DFT results

## Fe$_6$Zn$_2$C (#225)
DFT-r2SCAN results
ΔE$_f$: 0.07 eV/atom

## Fe14GaAl (Cmmm)
DFT-r2SCAN results
ΔE$_f$: -0.06 eV/atom

## Pd5PbSb (P4/mmm)
DFT-r2SCAN results
ΔE$_f$: -0.36 eV/atom

## Ag16BiAl15Te8Se24 (P1, triclinic)
HSEsol results
ΔE$_f$: -0.63 eV/atom

## Ta$_2$Nb$_5$Ir (#139)
DFT-r2SCAN results
ΔE$_f$: -0.24 eV/atom

## La5Sn3 (P63/mcm)
r²SCAN+rVV10 results
ΔE$_f$: -0.84 eV/atom

## Ba$_2$HfO$_4$ (#139), non-spin-polarized
r²SCAN+rVV10 results
ΔE$_f$: -3.49 eV/atom

## CaSc$_2$Ti$_2$Rh$_5$ (#123)
DFT-r2SCAN results
ΔE$_f$: -0.87 eV/atom

## NiPt3O6 (Cmmm)
r²SCAN+U results
ΔE$_f$: -0.82 eV/atom

## WRh (#51)
DFT-r2SCAN results
ΔE$_f$: -0.14 eV/atom

## YMgCu$_4$ (#216)
DFT-r2SCAN results
ΔE$_f$: -0.23 eV/atom

## Sr$_2$Zn$_3$As$_2$O$_2$ (#139)
DFT-r2SCAN results
ΔE$_f$: -1.49 eV/atom